First-principles data

crystal, space group, functional, remark, result
tetragonal Cu3Ti2, "P4/nmm, No. 129", DFT-r2SCAN, -, Ti 3d orbital occupancy per atom 3.0; barycentre of the filled part of the Ti 3d band referenced to the Fermi energy -1.78 eV; Cu 3d orbital occupancy per atom 9.7; barycentre of the filled part of the Cu 3d band referenced to the Fermi energy -3.62 eV
tetragonal BiAl2La5, "I4/mcm, No. 140", DFT-r2SCAN, -, DOS at EF 0.84 per eV per atom
tetragonal CuFeTi4, "P4/mmm, No. 123", DFT-r2SCAN, -, Im ε_inter at ħω = 3 eV 17; Im ε_inter at ħω = 5 eV 9.2
rhombohedral Pt3Ni, "R-3m, No. 166", DFT-r2SCAN, -, maximum ρλ over the transport axes 16.1 ×10⁻¹⁶ Ω m²; spin polarization of the current 3 %
orthorhombic IrF6, -, r2SCAN+rVV10, -, magnetization M 0.00 μB/atom
Sr2BiBr, R-3m, r2SCAN+rVV10, -, average atomic basin volume of strontium from Bader analysis 22.1 Å3; average atomic basin volume of bismuth from Bader analysis 58.8 Å3; average atomic basin volume of bromine from Bader analysis 44.8 Å3
hexagonal In6Pt5La7Ge3, "P-6, No. 174", DFT-r2SCAN, "metallic, and in good metals electrons carry most of the heat", K/μ 2.44; longitudinal acoustic velocity 3.73 km s⁻¹; transverse speed of sound 1.92 km s⁻¹; average elastic wave velocity vm 2.15 km s⁻¹; Debye temp. 220 K; minimum lattice thermal conductivity κ_min 0.50 W/m-K
Nb3SnB2, P63/mmc, DFT-r2SCAN, -, E_form -0.56 eV atom⁻¹
orthorhombic BaLiSbSe3, "Pbam, No. 55", r2SCAN+rVV10 shifted to the HSE06 gap, -, RI at 589 nm (along a) 2.70; refractive index n along [010] at λ = 589 nm 2.64; nc(589 nm) 2.66
orthorhombic Ru2NbHf, "Pmma, No. 51", DFT-r2SCAN, -, magnetization M 0.08 μB/atom
beta-Ba3YB3O9, -, DFT-r2SCAN, -, O 2p orbital occupancy per atom 5.1; normalized first moment of the occupied O 2p projected density of states about the VBM -2.32 eV
FrLiAmO3, Cmcm, DFT-r2SCAN, -, Am local moment 4.78 μ_B